{"formula": "Ba2Si", "sg": "P-62m", "xc": "r2SCAN meta-GGA", "solar absorptance at zero transmittance [%]": 54, "T_vis of a 10 nm film [%]": 30, "spectral extent of optical hyperbolicity [eV]": 0.00, "average interband contribution to Im(ε) in the 800–2500 nm range": 12}
{"formula": "orthorhombic Cu6Zn5Al", "sg": "Cmmm, #65", "xc": "r2SCAN meta-GGA", "main component Vzz of the EFG tensor at Al [×10²¹ V/m²]": -0.07, "Al-site field-gradient asymmetry parameter": 0.34, "magnitude of CQ(Al) [MHz]": 0.257, "maximum aluminum nuclear quadrupole resonance (NQR) frequency [MHz]": 0.075}
{"formula": "NaBe2AsH2", "sg": "P21/m", "xc": "HSE06 hybrid DFT", "computed band gap [eV]": 3.4}
{"formula": "tetragonal MnFe2GeH", "sg": "P4/mmm, #123", "xc": "r2SCAN meta-GGA", "cell volume per atom [Å³/atom]": 10}
{"formula": "orthorhombic MnP3O9", "sg": "P212121, #19", "xc": "r2SCAN+U shifted to the HSE06 gap", "long-wavelength refractive index": 1.68, "optical dielectric constant": 2.83, "589 nm refractive index": 1.71, "long-wavelength birefringence": 0.086, "double refraction for 589 nm light": 0.100, "V-number": 38}
{"formula": "trigonal Ba3O2S", "sg": "P-3m1, #164", "xc": "r2SCAN meta-GGA", "electron effective mass m* [m_e]": 0.50}
{"formula": "Fe2NbSn", "sg": "Fm-3m", "xc": "r2SCAN meta-GGA", "R at λ = 450 nm [%]": 53, "R at λ = 550 nm [%]": 47, "R at λ = 633 nm [%]": 51, "R at λ = 650 nm [%]": 52}
{"formula": "monoclinic MnFeSi2O6", "sg": "C2/c, #15", "xc": "r2SCAN+U", "main component Vzz of the EFG tensor at Si [×10²¹ V/m²]": -2.59, "Si-site field-gradient asymmetry parameter": 0.23}
{"formula": "SbO2F", "sg": "Cc", "xc": "r2SCAN meta-GGA", "cell volume per atom [Å³/atom]": 13}
{"formula": "rhombohedral Ca2NiGe", "sg": "R3m, #160", "xc": "r2SCAN+rVV10", "cell volume per atom [Å³/atom]": 27}
{"formula": "CaLa2CoO6", "sg": "P21/c", "xc": "r2SCAN+U", "bulk modulus divided by modulus of rigidity": 2.39, "longitudinal wave speed cL [km s⁻¹]": 6.10, "speed of sound (transverse waves) [km s⁻¹]": 3.16, "mean sound velocity vm [km s⁻¹]": 3.54, "Debye temperature [K]": 449, "glass limit of κ_lat [W m⁻¹ K⁻¹]": 1.3}
{"formula": "Y3Se4", "sg": "I4/mmm", "xc": "r2SCAN+rVV10", "spectral extent of optical hyperbolicity [eV]": 0.24, "average interband contribution to Im(ε) in the 800–2500 nm range": 0.16}